rock-salt CaSe [Fm-3m], (001) surface, 17.9 Å film by DFT-PBE -> surface energy σ 0.37 J/m^2
In2Ga2AlSb5 [R3m], (11-20) surface, 4.5 Å film by revTPSS (remark: doubtful: it includes the strain energy of another functional's geometry) -> surface energy σ 0.36 J/m^2
ordered Hg0.25Zn0.75S (0 1 0) [Cm], 5.8 Å thin film by LAK (remark: doubtful: it includes the strain energy of another functional's geometry) -> surface energy σ 0.44 J/m^2
ordered In0.5Ga0.5As (11-20) [P3m1], 8.3 Å thin film by LAK (remark: doubtful: it includes the strain energy of another functional's geometry) -> surface energy σ 0.49 J/m^2